DFT results

* Ir_3 cluster on 1L-WS$_{2}$, most stable configuration found, no reaction with the surface: rev-vdW-DF2 (remark: the same calculation in r2SCAN+rVV10 missed its lab check) binding energy per atom against isolated adatoms (positive if bound) 1.15 eV, energy per atom relative to the bulk metal 3.48 eV, binding energy per atom against free atoms (positive if bound) 4.23 eV
* 4H-silicon carbide [P6$_{3}$mc, #186], Ga$_{Si}$, 4H polytype, charge 0, spin 1/2, on the hexagonal site of Si, about C1 symmetry, nucleus: C with 4 Si at 1.89 to 1.90 Å, 6.05 Å from the atom with the most spin: r²SCAN on HSE06 geometries net spin on the atom (in its Voronoi cell) 0.054 electrons
* low-density a-InGaZnO$_{4}$ model with ρ = 5.53 g·cm⁻³, In atom (neighbours O at 2.01, 2.14 and 2.23 Å; nearest metal Zn at 2.61 Å; 2.96 Å from the defect) with the most spin in its sphere at an O vacancy holding one H (charge 0; as H on metal; the missing O was bonded to 3 In and 1 Ga; nearest metals Ga at 1.9 Å, In at 2.6 Å, In at 2.6 Å, In at 3.2 Å and Ga at 3.2 Å): HSE06 on r²SCAN geometries (remark: not checked against measurements; a learned potential made the glass; this method's Ga and In couplings were 30 to 70% too small in two measured radicals; the isotropic part lacks core polarization; this form is never the stable one in HSE06) isotropic ¹¹⁵In hyperfine coupling 4843 MHz, principal ¹¹⁵In hyperfine value (smallest in size) 4736 MHz, principal ¹¹⁵In hyperfine value (middle in size) 4741 MHz, principal ¹¹⁵In hyperfine value (largest in size) 5052 MHz
* N in place of one Ti atom 1.1 Å below the Si/Ti-terminated Ti5Si3(0001) surface, N relaxes off the site: RPBE on rescaled rev-vdW-DF2 geometries (remark: the same calculation in rev-vdW-DF2 missed its lab check on pure metals; not fully relaxed; a whole plane shifted sideways, so it may depend on the slab's size) substitution energy (N taken from gaseous NH3 minus 3/2 H2, Ti returned to solid Ti) 2.68 eV, segregation energy (from the like site 3.8 Å deep, negative if this site is favored) -1.07 eV
* MoCl$_{5}$ adsorbate on a clean TiSi$_{2}$(001) substrate (C54 phase), intact molecule, surface coverage 0.64 nm^-2: rev-vdW-DF2 (remark: the thin slab distorts; the surface is metastable, as it has a lower form; at best metastable, as a reacted form is lower in r2SCAN+rVV10) shortest bond from adsorbate Cl to surface Ti 2.34 Å
* bixbyite In2O3 [Ia-3], F migration by the interstitial mechanism, path: the lowest for long-range travel, charge -1: DFT-HSE06 (remark: not checked against measurements) lowest principal value of the saddle's elastic dipole less the ground state's orientation average (positive if it expands the crystal) -3.1 eV, middle principal value of the saddle's elastic dipole less the ground state's orientation average (positive if it expands the crystal) 0.5 eV, highest principal value of the saddle's elastic dipole less the ground state's orientation average (positive if it expands the crystal) 6.6 eV
* substitutional As at a top-layer Al site of the Al/Ir-terminated IrAl(110) surface: RPBE on rescaled rev-vdW-DF2 geometries (remark: the same calculation in rev-vdW-DF2 missed its lab check on pure metals) substitution energy (As taken from gaseous AsH3 minus 3/2 H2, Al returned to solid Al) 0.44 eV, segregation energy (from the like site 4.4 Å deep, negative if this site is favored) -2.61 eV
* one Ni atom on unsupported monolayer 1H-MoS$_{2}$ with a 21.8° tilt boundary of pentagon-heptagon pairs, S-S bonded: rev-vdW-DF2 on r²SCAN+rVV10 geometries (remark: not checked against measurements; a trap on the path costs more to leave; leaving the opening costs more) barrier to pass through the sheet from where it lands 0.42 eV
* Ir (iridium) [Fm-3m, #225], under [111] uniaxial compressive stress: RPBE true compressive stress (at 0.8% compressive strain) 4.87 GPa, true compressive stress (at 2% compressive strain) 12.7 GPa, true compressive stress (at 4% compressive strain) 26.9 GPa, true compressive stress (at 6% compressive strain) 42.4 GPa, true compressive stress (at 8% compressive strain) 58.9 GPa
* C solute at an asymmetric Σ75 (3 -4 0)/(2 -11 10) boundary (θ = 52.2°) in BCC Mo, lowest-lying configuration found, 2.69 solute atoms nm⁻²: r²SCAN + Landauer transport (remark: this method missed its lab check on pure metals' clean boundaries) specific resistance added to the clean boundary's 0.074 fΩ m², specific resistance 1.02 fΩ m², mean electron reflection probability (incident from the (3 -4 0) grain) 54.9 %, mean electron reflection probability (incident from the (2 -11 10) grain) 54.2 %, Landauer conductance per area 0.5355 ×10¹⁵ S/m²
* fourth transition state in the aqueous cleavage of the Si-N bond of SiF3-N(SiH3)2 (a cluster model of silicon nitride) by HF2⁻, 3 further explicit waters, etchant at 1 mol/L, associative path; at this point: Si-N breaks: ωB97M-V/SMD//B3LYP-D4 intrinsic atomic orbital charge on the central Si 2.09 e, intrinsic atomic orbital charge on the leaving N -1.17 e
* gas-phase DEA reaction GaClBr + e⁻ → GaBr + Cl⁻: B2GP-PLYP-D3(BJ)//ωB97X-D3(BJ) (remark: not checked against measurements) thermochemical threshold energy at 0 K -1.44 eV
* monoclinic (P21/c) ZrO2 with Sc on 18.8% of the cation sites and compensating vacancies on 4.69% of the O sites, stress-free, one quasi-random Zr26Sc6O61 cell: r²SCAN+rVV10 mean Bader charge of Sc 2.11 e, mean Bader charge of Zr 2.67 e, mean Bader charge of O -1.35 e
* amorphous Ta2O5 with 4.7 OH per nm², reaction Ru(tmm)(CO)3 → Ru(tmm)(CO)2* + CO (Ru(tmm)(CO)3 = tricarbonyl(trimethylenemethane)ruthenium) at a full inhibitor layer of acetic acid (bound by AcOH + OH* → C2H3O2* + H2O; 3.9 per nm²), less one molecule per cell,, 1.27 nm² cell: rev-vdW-DF2//r²SCAN+rVV10 (remark: not checked against measurements; from a constrained structure, not a true saddle; one patch of a glass that a learned potential made; the slab has a lower form) transition-state energy (relative to the separated reactants) 1.06 eV, activation barrier (from the adsorbed state) 2.07 eV, shift of the transition-state energy by the inhibitor (inhibited less uninhibited surface, each at its best site) 0.18 eV
* clean strained Si(001)-(2×1), ε$_{∥}$ = −1.5%, reaction SiH4(g) → SiH3* + H* (dissociative adsorption) at the two atoms of one dimer (bare Si and bare Si), surface cell area 2.29 nm²: HSE06-D3(BJ)//r²SCAN+rVV10 (remark: not checked against measurements) adsorption energy before reaction (negative if bound) -0.52 eV, reaction energy (from the separated reactants to the product) -2.31 eV
* bare Cu(111), pivalic acid adsorbed, 0.88 nm² cell: transition-state theory on optB88-vdW//r²SCAN+rVV10 (remark: not checked against measurements) Arrhenius activation energy of molecular desorption (250 °C) 0.62 eV, log10 of the rate constant of molecular desorption in s⁻¹ (150 °C) 9.5, log10 of the rate constant of molecular desorption in s⁻¹ (250 °C) 10.9, log10 of the rate constant of molecular desorption in s⁻¹ (350 °C) 11.8, log10 of the rate constant of molecular desorption in s⁻¹ (450 °C) 12.5
* amorphous hydrogenated silicon with 10 at.% hydrogen content (simulated as H$_{12}$Si$_{108}$), reaction Si-Si + NH3 → Si-NH2 + H-Si of one molecule with one Si-Si bond, at one 2.49 Å bond picked for a low transition state, with the attacked Si bonded to 4 Si, and the leaving Si to 4 Si at angles of 82°, 111° and 132° to the bond, with the molecule beside it, before it reacts: r²SCAN+rVV10 (remark: a learned potential made the glass) Bader charge of the attacked Si -0.07 e, Bader charge of the leaving Si -0.03 e, Bader charge of the molecule's N -1.21 e, Bader charge of the transferred H 0.39 e
* β-gallium(III) oxide [C2/m, #12], Mn$_{Ga}$, q = 0, S = 2, 6-coordinate Ga site, mean Ga–O distance 2.00 Å, near-C1 symmetry: PBEsol on HSE06 geometries net spin on all the Ga atoms 0.06 electrons, net spin on all the Mn atoms 3.62 electrons, net spin on all the O atoms 0.33 electrons
* hydroxylated monoclinic HfO$_{2}$ (-111) facet with 2.3 terminal OH and 2.3 μ-OH groups per nm², surface Hf atom (bonded to 6 O, and to N of the adsorbate; 1.6 Å below the adsorbate-free surface's top heavy atom) beside the adsorbed product of the step (O)2Hf(NMe2)2* + H2O → (O)2Hf(NMe2)(OH)* + HNMe2 (earlier: Hf(NMe2)4 binds at O-H and loses NMe2 as HNMe2, then the grafted group loses NMe2 as HNMe2 to another O-H), surface coverage 0.76 nm⁻²: r²SCAN ΔSCF on r²SCAN+rVV10 geometries (remark: its lab check passed, but had no case like this; its calibration, in a metal, may not carry over; the product may have lower forms; less sure for a transition metal in a compound) core-level Hf 4f7/2 binding energy (from the vacuum level of the adsorbate-free surface, calibrated to one measured line) 21.41 eV
* indium zinc oxide (amorphous, 1 In per 2 Zn), H atom (neighbours Zn at 2.16 Å (which has 5 O); nearest O at 2.24 and 2.46 Å) with the most spin in its sphere at interstitial H (charge 0; as H on metal; nearest metals Zn at 2.2 Å, In at 2.5 Å, In at 2.6 Å, In at 2.9 Å and Zn at 3.0 Å): DFT-r2SCAN (remark: a learned potential made the glass; the structure isn't a minimum in HSE06; this form is never the stable one in HSE06) net s spin on the atom (in its PAW sphere) 0.309 electrons
* TiCl$_{3}$* on N/Ti-terminated TiN(100): r²SCAN+rVV10//rev-vdW-DF2 (remark: the same calculation in rev-vdW-DF2 missed its lab check) adsorption energy (negative if bound) -3.58 eV, formation energy (against Ti(s), HCl(g) and H2(g)) -6.62 eV
* N dangling bond (backed by two Si) near the interface of Si$_{3}$N$_{4}$ on the polar faces of Al$_{0.25}$Ga$_{0.75}$N, 5.5 Å into the amorphous Si3N4 from interface 1, the metal face, (0001), of Al0.25Ga0.75N against Si3N4, total charge 0, reaction: N• + H2 → N-H + H: r²SCAN+rVV10 (remark: one path at one site in one model; the released atom ends up bonded, not free; not checked against measurements) reverse barrier 1.08 eV
* β-silicon nitride [P6$_{3}$/m, #176], Sc$_{Si}$, total magnetic moment 1 μB for q = 0 and 0 μB for q = -1: DD-r²SCAN transition level above valence band (0/-1) 1.14 eV, transition level below conduction band (0/-1) 5.81 eV
* indium gallium oxide (amorphous, 3 In per 1 Ga), O atom (neighbours Ga at 1.88 Å (which has 4 O), In at 2.16 Å (6 O), In at 2.25 Å (5 O), In at 2.25 Å (6 O)), defect-free, melt-quenched sample 3, broadened by 1 eV, energy scale aligned to the experimental peak of ZnO: LAK with a full core hole on r²SCAN geometries (remark: not checked against measurements; a learned potential made the glass) peak cross-section of the O K-edge absorption (1st of 3 peaks) 0.89 Mb, peak cross-section of the O K-edge absorption (2nd of 3 peaks) 1.11 Mb, peak cross-section of the O K-edge absorption (3rd of 3 peaks) 0.38 Mb